Within PET-OMAD-S+D3(BJ) (machine-learned potential), HfSeTe (P2/m) is found to have an energy of formation of -1.06 eV/atom.
Ga2AsI (Cm) was studied in PBEsol+D3(BJ) (remark: doubtful: it includes the strain energy of another functional's geometry), where its energy of formation equals -0.20 eV/atom.
Ga4PSb3 (Amm2) was studied in DFT-PBEsol, where its energy of formation equals -0.14 eV/atom.
A 2D slab of Sb4Te5Se was studied in PET-OMat-S+D3(BJ) (machine-learned potential), where its energy of formation equals -0.01 eV/atom.
GaAlAs2 (Cm) was studied in DFT-PBE, where its energy of formation equals -0.41 eV/atom.
A 2D slab of rhombohedral dibismuth triselenide (R-3m) (1 layer) was studied in PBEsol+D3(BJ) (remark: doubtful: it includes the strain energy of another functional's geometry), where its energy of formation equals -0.25 eV/atom.
Within r²SCAN+rVV10, BaSr3F4Cl4 (I4mm) (remark: doubtful: it includes the strain energy of another functional's geometry) is found to have an energy of formation of -3.67 eV/atom.
Nb3B2 (P4/mbm) was studied in DFT-PBEsol, where its energy of formation equals -0.70 eV/atom.